DFT results

Task: estimate the r2SCAN result for orthorhombic TlPSSe$_{2}$ (#71).
Answer: formation energy from the elements -0.3 eV per atom

Task: estimate the r2SCAN result for hexagonal Ba$_{2}$Mg$_{2}$Sb$_{2}$O (#194).
Answer: formation energy from the elements -1.6 eV per atom

Task: estimate the MS-PBEl result for NbB4 (Immm).
Answer: formation energy from the elements -0.1 eV per atom

Q: What does MACE-MPA-0 (machine-learned potential) give for In5P2Bi3 (I-4m2)?
A: The formation energy from the elements is 0.0 eV per atom.

Task: estimate the PBEsol result for cubic K$_{2}$SrOsO$_{6}$ (#225).
Answer: formation energy from the elements -1.7 eV per atom

Q: What does RPA@r2SCAN give for MgTiIrAl (F-43m)?
A: The formation energy from the elements is -0.7 eV per atom.

Task: estimate the PET-MAD-S 1.6 (machine-learned potential) result for rhombohedral Zr$_{2}$ZnGa$_{3}$ (#166).
Answer: formation energy from the elements -0.6 eV per atom

Task: estimate the LDA result for rhombohedral Hg$_{2}$Zn$_{3}$STe$_{4}$ (#160).
Answer: formation energy from the elements -0.2 eV per atom

Q: What does OFR2 give for tetragonal LuIrSi$_{3}$ (#107)?
A: The formation energy from the elements is -0.7 eV per atom.

Task: estimate the LDA result for tetragonal CaTiPt$_{2}$Ga (#119).
Answer: formation energy from the elements -0.9 eV per atom

Task: estimate the r2SCAN result for the potassium lanthanum ruthenium oxide K2LaRuO6 (Fm-3m).
Answer: formation energy from the elements -1.9 eV per atom

Q: What does MS-PBEl give for rhombohedral Ti$_{2}$PdTe$_{3}$Se$_{3}$ (#146) (remark: doubtful: it includes the strain energy of another functional's geometry)?
A: The formation energy from the elements is -0.7 eV per atom.

Task: estimate the PBEsol result for orthorhombic W$_{4}$Pd (#69).
Answer: formation energy from the elements 0.0 eV per atom

Task: estimate the PBEsol result for orthorhombic Na$_{2}$ZnO$_{2}$ (#72).
Answer: formation energy from the elements -1.4 eV per atom
In the lab, Na2ZnO2 (phase not stated) shows a formation enthalpy of -188 kcal/mol (298 K).

Task: estimate the MS0 result for Ge3Te (P4/mmm).
Answer: formation energy from the elements 0.2 eV per atom

Task: estimate the PET-MAD-S 1.6 (machine-learned potential) result for rhombohedral Ga$_{6}$AlN$_{7}$ (#160).
Answer: formation energy from the elements -0.8 eV per atom